1. CH3NC(CH3)NCH2(a) → CH3NC(CH3)NCH(a) + H(a) on CoSi2(110)-Co/Si: rev-vdW-DF2 (remark: not checked against measurements) energy change of the surface reaction, each species adsorbed on its own 0.51 eV
2. reaction SiH4* + Cl* → SiH3* + HCl* on Si-terminated PtSi(011) (axes b < a < c) precovered with 6.3 Cl per nm², lateral cell area: 1.58 nm²: rev-vdW-DF2 (remark: not checked against measurements; the layer rearranges into a higher form than its reference, and a lower one may exist; the surface itself rearranges) energy change of the surface reaction, each species adsorbed on its own -0.09 eV
3. reaction AlCpI2* → AlCpI* + I* on Al/Cu-terminated η2-CuAl(001) (axes b < c < a): r2SCAN+rVV10//rev-vdW-DF2 (remark: this method puts whole depositions too far uphill; an adsorbate's ring lies on the surface, and has nearly left its metal; an adsorbate has partly split) energy change of the surface reaction, each species adsorbed on its own 0.35 eV
4. decomposition of CH3N* into CH2N* and H* over Ni/Si-terminated NiSi(010) (lattice constants ordered b < a < c): r2SCAN+rVV10//rev-vdW-DF2 (remark: not checked against measurements) energy change of the surface reaction, each species adsorbed on its own 0.34 eV
5. CH3CH2I* dissociation to C2H5* and I* on the PhEt-covered Mo(110) surface (1.7 PhEt/nm²), 1.75 nm² cell, PhEt: ethylbenzene: RPBE//rev-vdW-DF2 (remark: not checked against measurements; the search may have missed a lower arrangement of the layer) energy change of the surface reaction, each species adsorbed on its own -1.65 eV
6. Ge(100)-(2×1), with one H on each dimer atom, etch step (*Ge)2(*GeH)Ge(NH2) + HCl(g) → (*Ge)2GeCl(NH2) + *GeH2 (HCl breaking the Ge-Ge dimer bond), 1.28 nm² cell: r2SCAN+rVV10 (remark: not checked against measurements) E(product) − E(separated reactants) -0.71 eV
7. reaction acac* → CH3C(CH)O* + CH3CO* on Ir(100), acac: acetylacetonate: RPBE//rev-vdW-DF2 (remark: not checked against measurements) energy change of the surface reaction, each species adsorbed on its own -0.70 eV
8. F-terminated Si(110) with one F per top-layer Si atom, etch step F(g) → F (on its neighbour Si), with the surface's Si-Si parted (the first reaction of F• near the Si-Si chain bond of (*Si)(*SiF)2SiF), A = 1.25 nm² per surface cell: HSE06-D3(BJ)//r2SCAN+rVV10 with a CCSD(T) cluster correction (remark: not checked against measurements) E(product) − E(separated reactants) -3.42 eV